Task: estimate the r2SCAN+rVV10 result for wurtzite GaN with 25% Ca and 12.5% Nb on the cation sublattice (fully relaxed, single Ga30Ca12Nb6N48 SQS).
Answer: mean Born effective charge of N (perpendicular to c) -2.80 e and mean Born effective charge of N (along c) -2.80 e